Simulation summary

With LAK with a full core hole on r2SCAN geometries, we obtain for an O atom (neighbours Ga at 1.84 Å (which has 4 O), Ga at 1.97 Å (5 O), Zn at 2.03 Å (5 O), In at 2.64 Å (5 O); 2.25 Å from the defect) at an O vacancy (charge +2; the missing O was bonded to 1 In and 2 Ga; nearest metals Ga at 2.0 Å, In at 2.6 Å, Zn at 2.8 Å, Ga at 2.8 Å and Ga at 3.2 Å) in low-density a-InGaZnO4 (ρ = 5.24 g/cm³) (1 eV broadening, energies calibrated against the measured ZnO peak) (remark: not checked against measurements; a learned potential made the glass; includes a lasting rearrangement of the glass) a peak cross-section of the O K-edge absorption (1st of 2 peaks) of 1.15 Mb and a peak cross-section of the O K-edge absorption (2nd of 2 peaks) of 0.78 Mb.
Calculations on an O atom (of a hydroxyl; neighbours In at 2.19 Å (which has 6 O), In at 2.23 Å (6 O), In at 2.40 Å (5 O); H at 0.980 Å; 0.98 Å from the defect) at interstitial H (charge +1; as a hydroxyl; nearest metals In at 2.6 Å, In at 2.6 Å, In at 2.9 Å, In at 3.2 Å and Ga at 3.4 Å) in amorphous indium-gallium oxide (2:1 In:Ga) (1 eV broadening, energies calibrated against the measured ZnO peak) with LAK with a full core hole on r2SCAN geometries (remark: not checked against measurements; a learned potential made the glass) yield a peak cross-section of the O K-edge absorption (1st of 2 peaks) of 1.63 Mb and a peak cross-section of the O K-edge absorption (2nd of 2 peaks) of 0.95 Mb.